Calculated properties

Compound, Symmetry, Case, Method, Remark, Result
hydroxylated monoclinic HfO2(001) surface (7.6 bridging OH/nm²), -, "Hf atom (in C11H24HfN3; bonded to 3 N and 5 C, and to O of the surface) of reacted HfCp(NMe2)3 (turned into C11H24HfN3 (with H from the slab, on Hf and O)), coverage 0.95 per nm²", r2SCAN ΔSCF on r2SCAN+rVV10 geometries, "its lab check passed, but had no case like this; its calibration, in a metal, may not carry over; other products may be lower; less sure for a transition metal in a compound", binding energy Eb of the hafnium 4f7/2 level with respect to the vacuum level of the surface without adsorbates (calibrated to one measured line) 21.80 eV
interstitial F beneath the mixed Si/Ti-terminated (131) surface of C54 TiSi2, -, "axes a < b < c, the most weakly bound atom of an adsorbed layer of 5.4 F atoms/nm² (4 per cell), with the others left on the surface, most stable site up to 2.15 Å deep", rev-vdW-DF2, -, height h of F above the top atoms of the bare surface -0.89 Å; r(F–nearest Si) 1.98 Å; r(F–nearest Ti) 2.08 Å; d(F–F) to the nearest other atom of the adlayer 3.72 Å; Bader effective charge of F -0.89 e
clean GaSb(110) slab, -, "etch step (*Cl)(*SbH)GaCl2 → the surface without it + GaCl3(g) (GaCl3 leaving; once the site has reacted with 3 HCl), 1.58 nm² cell", HSE06-D3(BJ)//r2SCAN+rVV10, not checked against measurements, overall reaction energy to the desorbed products 1.66 eV
"amorphous mixed oxide of indium, gallium and zinc in the atomic proportions 5:1:6", -, "O atom (bonded to 1 In and 2 Zn; 3.81 Å from the defect) at interstitial H (charge +1; as a hydroxyl; nearest metals Ga at 2.4 Å, In at 2.6 Å, Zn at 2.9 Å, In at 3.1 Å and In at 3.2 Å)", LAK on r2SCAN geometries, "such values missed their lab check; a learned potential made the glass; the sign means little, as η is near 1", ¹⁷O quadrupole coupling C_Q (eQV_zz/h) -2.97 MHz
gaseous Sc(acac)2I, -, acac: acetylacetonate, ωB97X-D3(BJ), -, dipole moment 5.30 D
a-GeS2, -, "reaction Ge-S + NH3 → Ge-NH2 + H-S of one molecule with one Ge-S bond, at one 2.15 Å bond picked for a low transition state, with the attacked Ge bonded to 3 S, and the leaving S to 2 Ge at an angle of 105° to the bond", r2SCAN+rVV10, a learned potential made the glass, calculated HOMO–LUMO gap at Γ of the initial molecule-free cell 1.50 eV; calculated Γ-point band gap of the supercell in the pre-reaction complex 1.82 eV; calculated cell bandgap at the Γ point after the reaction 2.02 eV
"e + C2F5CH=CH2 → CH2CHCF2CF2 + F+ + 2e (dissociative ionization, gas phase)", -, "parent molecule: 3,3,4,4,4-pentafluoro-1-butene", CCSD(T)//ωB97X-D3(BJ), -, thermochemical threshold at 0 K 22.71 eV
otherwise H-terminated 4H-SiC(0001), -, "reaction H(g) + CH3* → CH2* + H2(g) (abstraction by a radical) at a surface Si atom, a neighbouring Si bears H, 0.98 nm² cell", ωB97M-V//r2SCAN+rVV10 with a CCSD(T) cluster correction, not checked against measurements, "adsorption energy before reaction (negative if bound) 0.02 eV; E(separated products) − E(separated reactants) -0.10 eV; reaction energy to the adsorbed product state, referenced to the separated reactants, before desorption -0.15 eV; product desorption energy 0.05 eV"
sapphire (Al2O3), -, "Hf–H defect pair (Hf_{Al}–H_{i}), net spin 0 μB at charge +2 and 1 μB at charge +1, in a metastable form at charge +1", HISS, one charge is never the lowest (negative U); the pair isn't bound at some charges; such values missed their lab check, "vertical emission energy for radiative electron capture at charge state +2 0.95 eV; E_abs for electron photoemission to the conduction band from q = +1 (vertical) 3.34 eV; classical (Franck-Condon) emission energy for radiative hole capture at charge +1 6.11 eV; E_opt (vertical), hole photoionization to the valence band from charge +2 8.49 eV"
Ge on the Al site at the (101)[010] symmetric tilt grain boundary in θ-CuAl2, -, one solute atom per 0.92 nm², DFT-PBEsol, not checked against measurements; a lower structure of the clean boundary exists, "segregation energy at the most stable site, relative to a substitutional site in bulk CuAl2 (negative = favorable segregation) -0.01 eV"
parallel heterobilayer of CdCl2 on GaSe with AbbA CaB stacking, -, "sites lettered from the bottom, anions in capitals, strained to a common lattice", rev-vdW-DF2 with spin-orbit coupling, not checked against measurements, "VBM relative to the vacuum level above (at 0.25 of the way from Γ to K) -5.904 eV; contribution of layer 1 from the bottom to the valence band maximum 96 %; contribution of layer 2 from the bottom to the valence band maximum 4 %; energy of the conduction band bottom at the zone centre with the top-side vacuum level set to zero -4.364 eV; layer-resolved CBM weight (layer 1, numbered bottom to top) 53 %; layer-resolved CBM weight (layer 2, numbered bottom to top) 47 %"
a 3-atom Sn cluster on monolayer WS2, -, unreacted with the surface, rev-vdW-DF2, the same calculation in r2SCAN+rVV10 missed its lab check, energy difference between heaped or upright and flat-lying structures (former minus latter) 0.18 eV
1L WS2 covered by amorphous HfO2, -, O atom (bonded to 3 Hf at 1.99 to 2.08 Å; 4.4 Å from the defect's centre; 4.1 Å into the amorphous HfO2 from the other interface) at an O vacancy (charge 0; 6.2 Å into the amorphous HfO2 from the interface) in a stack, PBEsol ΔSCF on HSE06+D3(BJ) geometries, atoms' shifts narrowly missed their lab check; one small model of the interface, "O 1s CLS vs. mean BE inside defect-free a-HfO2 -0.23 eV; initial-state (IS) core-level shift ΔEIS of O 1s, with the mean binding energy inside the defect-free amorphous HfO2 taken as zero -0.31 eV; final-state contribution to the O 1s core-level shift relative to the mean line inside defect-free amorphous HfO2 0.08 eV"
atomic O adsorbed on Ru/Si-terminated CsCl-type RuSi(110) precovered with 14.4 Si per nm², -, 0.97 nm² cell, rev-vdW-DF2, -, smallest bond length between O of the adsorbate and Si of the surface 1.68 Å
Pca2₁ HfO2 with Al on 6.25% and Mo on 3.12% of the cation sites, -, "stress-free, one quasi-random Hf29Al2MoO64 cell, single domain, axis 1 the long one and 3 along the polarization as counted from fluorite", r2SCAN+rVV10, not checked against measurements, "effective piezoelectric coefficient d33,f of a clamped film along c -4.69 pm/V"
hexagonal La2O3, P-3m1, "Hf on La's site next to N on O's site, charge +1, spin 1/2, on the O site with 6 La at a mean 2.73 Å, about C1 symmetry, nucleus: La with 6 O at 2.36 to 2.71 Å and 1 N at 2.75 Å, 2.75 Å from the atom with the most spin", hybrid DFT (HSE06), this charge is never the stable one; the isotropic part lacks core polarization, isotropic HFCC for lanthanum-139 -12.1 MHz; anisotropic HF constant b of ¹³⁹La (defined by A∥ = a + 2b) 1.72 MHz
zircon-type HfSiO4, -, "N incorporated on the O sublattice (N_{O}), net spin 0 μB at charge +1 and 1 μB at charge 0", DD-r2SCAN + one-dimensional multiphonon theory with HSE06 coupling, "one charge is never the lowest (negative U); the same atoms are lower as another defect; the spin is unsure; a lower electronic state was found; one vibration describes it poorly; from an extrapolated curve; other routes probably dominate; such values missed their lab check badly, and real capture can be far faster", "σn (direct multiphonon, 300 K, q = +1) 2.9e-16 cm²"
cleavage of SiH3N(CH3)2* into SiH2N(CH3)2* + H* on a Mo3Si(110) slab terminated by Si and pre-covered by 3.7 N(CH3)2 per nm², -, 1.35 nm² cell, harmonic transition-state theory on optB88-vdW//rev-vdW-DF2, "the same calculation in rev-vdW-DF2 missed its lab check on clean surfaces' barriers; the layer rearranges into a higher form than its reference, and a lower one may exist; the search may have missed a lower arrangement of the layer; any barrier to entering the layer is left out; may be too fast, as any rise to the separated fragments isn't counted", "log10 of the reactive sticking coefficient at 300 °C, neglecting site blocking by the layer 0.0"
the reaction Ru(C2H5)Cp(CO)2* → RuCp(CO)2* + C2H5* on Ru(0001) precovered with 5.0 C2H5 per nm², -, 1.59 nm² cell, optB88-vdW//rev-vdW-DF2, "the same calculation in rev-vdW-DF2 missed its lab check on clean surfaces' barriers; the layer rearranges into a higher form than its reference, and a lower one may exist; the search may have missed a lower arrangement of the layer", activation barrier relative to the adsorbed reactant 0.78 eV
"interstitial H near the HfO2/InAs(001) interface, the InAs being In-terminated", -, "2.1 Å into the InAs from interface 1, the upper cation-terminated (001) face of InAs against HfO2, bonded to 1 As at charge +1, bonded to 1 In at charge -1", HISS, one site in one model; shallow levels aren't counted, charge state stable throughout the band gap of InAs 1 e
wurtzite AlN, P63mc, "Li–Ti defect pair (Li_{Al}–Ti_{Al}), charge -2, spin 1/2, about Cs symmetry, nucleus: N with 3 Al at 1.85 to 1.89 Å and 1 Ti at 2.03 Å, 2.03 Å from the atom with the most spin, mean of 2 alike", PBEsol on HSE06 geometries, -, isotropic part of the nitrogen-14 hyperfine tensor -2.31 MHz; dipolar hyperfine coupling T of ¹⁴N (A∥ = A_iso + 2T) 1.08 MHz; CQ(¹⁴N) -0.48 MHz; Voronoi atomic spin population ρ 0.026 electrons
gas-phase reaction Rh(CH2CHCH2)(CO)2 + HBr → RhBr(CO)2 + CH3CHCH2, -, -, PBE0-D3(BJ)//ωB97X-D3(BJ), the same calculation in ωB97M-V missed its lab check on transition metals' reaction enthalpies, heat of reaction ΔH at 298 K 10.4 kJ/mol
"Al3Ti(110) surface reaction TiF4* → TiF3* + F* (Al-terminated slab, 17.1 at./nm² of preadsorbed Al)", -, 1.4 nm² cell, r2SCAN+rVV10//rev-vdW-DF2, the same calculation in rev-vdW-DF2 missed its lab check on clean surfaces' barriers; a structure isn't fully relaxed; DFT didn't follow the whole path; it binds differently on the clean surface, "ETS(covered) − ETS(clean), both relative to the gas phase 0.87 eV"
"acidic In–P hydrolysis (cluster: In(OH)2(H2O)-PH2, model for: InP, etchant: aq. H3O⁺)", -, "6 further explicit waters, etchant at 1 mol/L, hydrolysis", ωB97M-V/SMD//B3LYP-D4, "this method missed its lab check; the metal has fewer neighbors than in many solids, so may react far more easily than its film; the metal may hold too few waters; ωB97M-V's barriers on metals are below measured ones", Gibbs energy of activation at 25 °C taken as the largest increase from the reactants or any preceding minimum 88.0 kJ/mol; log10 of the reaction rate per bond in 1/s from the Eyring equation at 25 °C with 1 M etchant -2.6
monoclinic ZrO2, P21/c, "N interstitial defect (N_{i}), net spin 1 μB at charge +2 and 0 μB at charge +1", DFT (r2SCAN), "the host also self-traps holes; from an extrapolated curve; such barriers missed their lab check, and real ones can be far lower", "classical thermal barrier for hole capture from the 1D configuration-coordinate model, starting charge state +1 0.02 eV; non-radiative hole-capture barrier by Marcus theory, starting from charge state +1 0.03 eV"
H-covered Si(100)-p(2×1) with all dimers doubly occupied (one H per dimer Si), -, "surface Si atom (bonded to H and 2 Si, and to Cl of the adsorbate; 0.1 Å above the adsorbate-free surface's top heavy atom) beside adsorbed atomic Cl, coverage 0.85 per nm²", r2SCAN ΔSCF on r2SCAN+rVV10 geometries, "its lab check passed, but had no case like this; a bond of the surface opens", binding energy Eb of the silicon 2p3/2 level with respect to the vacuum level of the surface without adsorbates (calibrated to one measured line) 105.08 eV; silicon 2p3/2 core-electron binding energy shift (ΔCEBE) from the same level in the substrate 1.23 eV; ΔBE_initial(Si 2p3/2) vs. substrate peak 0.75 eV; ΔBE_final(Si 2p3/2) vs. substrate peak 0.48 eV
B- and P-doped silica glass with B:P:Si = 3:2:14 (simulated as Si28B6P4O75), -, "reaction Si-O + HCl → Si-Cl + H-O of one molecule with one Si-O bond, at one 1.61 Å bond picked for a low transition state, with the attacked Si bonded to 4 O, and the leaving O to 2 Si at an angle of 140° to the bond", PBE0-D3(BJ) on r2SCAN+rVV10 geometries, the same calculation in r2SCAN+rVV10 missed its lab check on reaction energies; the glass is a bond-switching model; the attacked bond doesn't fully break, "energy of reaction from the separated gas molecule and glass, negative when energetically favored 0.60 eV"
aqueous cleavage of the Si-C bond of Si(OH)2-CH2 in the ring Si(OH)2CH2(SiH2CH2) (a cluster model of SiC or SiCO) by water, -, "3 further explicit waters, in pure water, direct path with no adduct", ωB97M-V/SMD//B3LYP-D4, this method missed its lab check, gas-phase electronic contribution to the activation free energy at 25 °C 73.8 kJ/mol; implicit-solvent correction to the activation free energy at 25 °C -7.5 kJ/mol; ΔZPVE term in ΔG‡ (25 °C) 7.3 kJ/mol; thermal enthalpy term ΔH‡_therm of the Gibbs energy of activation at 25 °C -4.5 kJ/mol; entropic contribution (−TΔS‡) to the Gibbs free energy of activation at 25 °C 54.1 kJ/mol
ordered AlSb0.75As0.25, P-43m, "H incorporated on the Sb sublattice (H_{Sb}), an ordered alloy", DD-RSH-CAM, "spin-orbit coupling matters here, and is left out; a charge may not be stable", charge-state transition level (0/2-) referenced to the VBM 1.23 eV; charge-state transition level (0/2-) under the CBM 0.24 eV
gaseous MoOCl(OMe), -, name: chloro(methoxo)oxomolybdenum, G0W0@ωB97X-D3(BJ)//ωB97X-D3(BJ), not checked against measurements, "binding energy of occupied level 1, counted from the highest, with levels of like energy grouped 8.7 eV; binding energy of occupied level 2, counted from the highest, with levels of like energy grouped 9.3 eV; binding energy of occupied level 3, counted from the highest, with levels of like energy grouped 11.4 eV; binding energy of occupied level 4, counted from the highest, with levels of like energy grouped 11.8 eV; binding energy of occupied level 5, counted from the highest, with levels of like energy grouped 11.8 eV; binding energy of occupied level 6, counted from the highest, with levels of like energy grouped 11.8 eV"
8-formula-unit perovskite SrTiO3 cell containing 1 Bi and 1 Na in place of Sr atoms, -, "lowest arrangement found, stress-free, space group P1, pseudocubic axes a ≤ b ≤ c, single domain at 0 K and fixed strain", DFT-PBEsol, "the same calculation in r2SCAN+rVV10 missed its lab check; a very soft mode makes the permittivity uncertain along one axis; functionals disagree over twofold along one direction; functionals give different space groups; the cell is polar, so this may be a frozen ferroelectric's response; omits the quantum motion that keeps real SrTiO3 non-polar", minimum principal static relative permittivity 51.3; intermediate principal static dielectric constant 131; ε_static (largest eigenvalue) 166
an interstitial O2 molecule in amorphous In-Ga-Zn oxide (In:Ga:Zn = 5:1:3), -, "at a site beside a void where it rests at charge 0 as a triplet O2 molecule, with O bonded to Zn at 2.18 Å, Zn at 2.28 Å, and O bonded to In at 2.60 Å", DD-PBE0, "a learned potential made the glass; not checked against measurements, and a related check on crystals missed; one site in one model", charge-state transition level (-/2-) under the CBM 0.52 eV